Calculated properties

r2SCAN run on potassium in Im-3m, -0.8% (110) biaxial strain finished: N(E) within ~0.2 eV of E_F = 0.701 states/eV per atom, average Fermi velocity = 8.979 10⁵ m/s, Drude plasma energy ħω_p averaged over directions = 4.252 eV, ρ_0λ averaged over transport directions = 22.83 10⁻¹⁶ Ω m², strain-induced change in total energy = 0.165 meV/atom, average in-plane stress (tensile positive) = -0.048 GPa; vs lab value: unstrained K (Im-3m): plasma energy = 3.9 eV
vdW-DF-C09 run on hcp magnesium in P6_3/mmc finished: N(E) within ~0.2 eV of E_F = 0.365 states/eV per atom
PBEsol run on fcc Ca in Fm-3m, -1.5% biaxial strain in the (001) plane finished: N(E) within ~0.2 eV of E_F = 1.281 states/eV per atom, average Fermi velocity = 3.594 10⁵ m/s, Drude plasma energy ħω_p averaged over directions = 4.005 eV, ab-plane unscreened plasma frequency = 4.034 eV, intraband plasma energy for polarisation parallel to the c axis = 3.945 eV, ρ_0λ averaged over transport directions = 12.11 10⁻¹⁶ Ω m²
PBE run on β-PdCu (remark: doubtful) finished: N(E) within ~0.2 eV of E_F = 0.618 states/eV per atom
r2SCAN run on AgAl4 in I4/m finished: N(E) within ~0.2 eV of E_F = 0.327 states/eV per atom, Drude plasma energy ħω_p averaged over directions = 9.536 eV, ab-plane unscreened plasma frequency = 9.142 eV, intraband plasma energy for polarisation parallel to the c axis = 10.28 eV, ρ_0λ averaged over transport directions = 7.489 10⁻¹⁶ Ω m², in-plane ρ_0 × λ (⊥ c) = 8.181 10⁻¹⁶ Ω m²
optB88-vdW run on Ti3ZrN4 in P-6m2 finished: N(E) within ~0.2 eV of E_F = 0.359 states/eV per atom
PBEsol run on MAX-phase Ti2GaC finished: N(E) within ~0.2 eV of E_F = 0.330 states/eV per atom
PBE run on LuBr2 in Fm-3m finished: N(E) within ~0.2 eV of E_F = 0.875 states/eV per atom, average Fermi velocity = 3.542 10⁵ m/s
PBE run on L12 TaCo3 in Pm-3m, -1% [001] uniaxial strain finished: N(E) within ~0.2 eV of E_F = 0.991 states/eV per atom, average Fermi velocity = 2.455 10⁵ m/s, strain-induced change in total energy = 1.026 meV/atom, tension-positive uniaxial stress = -2.559 GPa
optB88-vdW run on NiAs-type PtSn in P6_3/mmc, at 6 GPa finished: N(E) within ~0.2 eV of E_F = 0.380 states/eV per atom, average Fermi velocity = 9.396 10⁵ m/s
r2SCAN+D3(BJ)-ATM run on Hf2CO in R3m, on the lattice of Hf2CN finished: N(E) within ~0.2 eV of E_F = 0.310 states/eV per atom
r2SCAN run on CsCl-type cobalt aluminide, at 10 GPa finished: N(E) within ~0.2 eV of E_F = 0.325 states/eV per atom, average Fermi velocity = 3.489 10⁵ m/s, Drude plasma energy ħω_p averaged over directions = 3.889 eV, ρ_0λ averaged over transport directions = 19.36 10⁻¹⁶ Ω m²